First-principles data

## anatase (TiO2), nickel on the titanium site, charge +1, spin 1/2, about Cs symmetry, nucleus: Ti with 6 O at 1.93 to 1.98 Å, 5.55 Å from the atom with the most spin
PBEsol on HSE06 geometries results
remark: hardly checked against measurements for such a metal; a lower, rearranged state exists
isotropic part of the ⁴⁷Ti hyperfine tensor: 0.48 MHz
axial component of the ⁴⁷Ti hyperfine tensor, (A∥ − a_iso)/2: 0.10 MHz

## 4H-SiC, complex formed by titanium on the silicon site and magnesium on the silicon site, 4H polytype, charge 0, spin 1, on the quasi-cubic site of Si and the quasi-cubic site of Si, about C1 symmetry, nucleus: Ti with 4 C at 1.91 to 2.03 Å, part of the defect, 4.98 Å from the atom with the most spin
r²SCAN on HSE06 geometries results
remark: transition-metal guests' couplings missed their lab check; the ground state is unsure; much of the isotropic part may be the PAW potential's error; the orbital term is left out, and may be large; in a test radical the isotropic part was over 25% off the all-electron value
isotropic part of the ⁴⁷Ti hyperfine tensor: 0.52 MHz